- pyrochlore yttrium dititanate (Fd-3m, No. 227): DFT-r2SCAN formation energy -3.65 eV/atom; vs measured: formation enthalpy -3874 kJ/mol, or -3.65 eV/atom (298 K)
- VLiCs3S5 (C2/m, No. 12): DFT-PBE formation energy -1.17 eV/atom
- CuCs3O3 (R3, No. 146): DFT-PBE formation energy -0.94 eV/atom
- AlZnMn2 (Fm-3m, No. 225): DFT-r2SCAN formation energy -0.17 eV/atom
- NaFe(TeO3)(OH)2 (Ima2): r²SCAN+U formation energy -1.39 eV/atom
- Mn3AgKSe4 (Cmm2, No. 35): r²SCAN+rVV10 formation energy -0.88 eV/atom
- Mn6LiGe4Sb2 (P6/mmm, No. 191): DFT-r2SCAN formation energy -0.07 eV/atom
- Zr2MgN (Cmcm, No. 63): r²SCAN+rVV10 formation energy -1.01 eV/atom
- Mg2Cd2O5H2 (P-3m1, No. 164): r²SCAN+rVV10 formation energy -1.86 eV/atom
- BiHgOSF (P4/nmm): optB86b-vdW formation energy -1.15 eV/atom
- Bi2Ag3Ba3Sb (P-6m2, No. 187): DFT-HSE06 formation energy -0.83 eV/atom
- LiNaTe (P6_3/mmc, No. 194), spin-restricted: DFT-r2SCAN formation energy -1.13 eV/atom
- HfTa2O7 (C2/c): DFT-PBE formation energy -3.01 eV/atom
- Cs2RbAu3 (P-3m1): DFT-r2SCAN formation energy -0.34 eV/atom
- MgZnS2 (Pna21): DFT-PBE formation energy -1.12 eV/atom
- LiOsO3 (Pnma): DFT-r2SCAN formation energy -1.50 eV/atom
- HSi2O3Cl (Cm, No. 8): optB86b-vdW formation energy -2.07 eV/atom
- CuCa2Si3 (Fmmm, No. 69): DFT-PBE formation energy -0.51 eV/atom
- Bi2GaNaCs2 (Ibam, No. 72): DFT-PBE formation energy -0.39 eV/atom
- boron orthophosphate (I-43d, No. 220): DFT-r2SCAN formation energy -2.43 eV/atom
- AlBaSi5O2N7 (P1, No. 1): DFT-r2SCAN formation energy -1.78 eV/atom
- CoSr4O5 (Pmmm, No. 47): DFT-r2SCAN formation energy -2.59 eV/atom
- InPb4Te5 (I4/mmm, No. 139): r²SCAN+rVV10 formation energy -0.45 eV/atom
- LiZnVO4 (I212121): DFT-r2SCAN formation energy -2.31 eV/atom